First-principles data

the second intermediate in the aqueous oxidation of the Ge-Te bond of GeH2(OH)-TeGeH3 (a cluster model of GeTe) by H2O2, 3 further explicit waters, etchant at 1 mol/L, multistep oxidation; at this point: with the bond whole after the oxidant has split | ωB97M-V/SMD//B3LYP-D4 | Wiberg bond index of the Ge–Te bond to the leaving group: 0.84 | q_IAO(central Ge): 0.79 e | leaving Te atom charge (IAO): 0.88 e